anatase TiO₂, Fe_Ti, M_tot = 3 μ_B at q = +1, M_tot = 4 μ_B at q = 0; DD-r2SCAN + one-dimensional multiphonon theory with HSE06 coupling (remark: the same atoms are lower as another defect; from an extrapolated curve; other routes probably dominate; such values missed their lab check badly, and real capture can be far faster); electron capture cross section by direct multiphonon emission at room temperature for the defect in charge state +1 8.1e-24 cm²
P63mc GaN containing 1.2×10²¹ cm⁻³ of Hg_Ga substitutional defects (2.78% of Ga sites), regularly spaced neutral dopants, constrained to the pristine r2SCAN cell, no SO coupling; HSE06 on r2SCAN geometries (remark: not checked against measurements; one dopant per cell can't show mixed charge states); host-band free-carrier count per dopant 0.00